DFT results

Compound & Space group & System & Theory & Ionization potential [eV] \\
\hline
(010)-oriented As$_{3}$GeInZn surface & Cm, No. 8 & 4.1 Å thick film & DFT-r2SCAN & 5.31 \\
Al2WO6 & P-31m & (11-20) surface, 9.5 Å film & DFT (LDA) & 7.81 \\